{"formula": "CrNi₄Cu", "sg": "P4/mmm", "xc": "r2SCAN", "R at λ = 450 nm [%]": 62, "R at λ = 550 nm [%]": 61, "R at λ = 633 nm [%]": 65, "R at λ = 650 nm [%]": 66}
{"formula": "CuAuGe", "sg": "P4/nmm", "xc": "r2SCAN", "R at λ = 450 nm [%]": 73, "R at λ = 550 nm [%]": 74, "R at λ = 633 nm [%]": 69, "R at λ = 650 nm [%]": 68}
{"formula": "EuYRh₂B₂N₂", "sg": "P4mm", "xc": "r2SCAN", "R at λ = 450 nm [%]": 37, "R at λ = 550 nm [%]": 44, "R at λ = 633 nm [%]": 42, "R at λ = 650 nm [%]": 43}
{"formula": "Hf₃Ga", "sg": "Cmcm", "xc": "r2SCAN", "R at λ = 450 nm [%]": 47, "R at λ = 550 nm [%]": 56, "R at λ = 633 nm [%]": 54, "R at λ = 650 nm [%]": 54}
{"formula": "Zr₆ZnTe₂", "sg": "P6̄2m", "xc": "r2SCAN", "R at λ = 450 nm [%]": 48, "R at λ = 550 nm [%]": 55, "R at λ = 633 nm [%]": 55, "R at λ = 650 nm [%]": 55}
{"formula": "Ba₂SrAu₆", "sg": "P6/mmm", "xc": "r2SCAN", "R at λ = 450 nm [%]": 36, "R at λ = 550 nm [%]": 47, "R at λ = 633 nm [%]": 45, "R at λ = 650 nm [%]": 44}
{"formula": "V₅Rh₄Ir", "sg": "P4/mmm", "xc": "r2SCAN", "R at λ = 450 nm [%]": 65, "R at λ = 550 nm [%]": 66, "R at λ = 633 nm [%]": 65, "R at λ = 650 nm [%]": 64}
{"formula": "Y₃Mg₃PdCuGa", "sg": "P6̄", "xc": "r2SCAN", "R at λ = 450 nm [%]": 59, "R at λ = 550 nm [%]": 67, "R at λ = 633 nm [%]": 57, "R at λ = 650 nm [%]": 57}